First-principles data

Y2Ta3Ge4 in Pnma, (010) surface by the study of adsorption in HSE06+D4 (starting from r2SCAN's structures) -> adsorption energy ΔE_H calculated with HSE06+D4 -1.04 eV, ΔE_ads(OH) at the HSE06-D4 level -1.941 eV, E_ads(H) − E_ads(OH) (HSE06+D4) 0.91 eV